Simulation summary

We ran RPBE//rev-vdW-DF2 on Mo(CH2CHCH2)4 adsorbed on O-precovered Mo(110) with 11.4 O atoms per nm² (1.75 nm² cell) (remark: the same calculation in rev-vdW-DF2 missed its lab check on clean surfaces; the layer has a lower arrangement that the search missed; it binds differently on the clean surface) and found that its change in adsorption energy relative to the clean surface (positive = weaker binding) is 0.87 eV.